RuAl in Pm3̄m, random distribution of Ti on the Al sublattice, c = 6.1/100 per lattice site, or 12% relative to Al sites only by PBEsol → density of states at the Fermi level 0.78 states/(eV atom)
Cu in Fm3̄m, random distribution of Ge on the Cu sublattice, c = 5.8/100 per lattice site by LDA on PBEsol geometries → density of states at the Fermi level 0.29 states/(eV atom)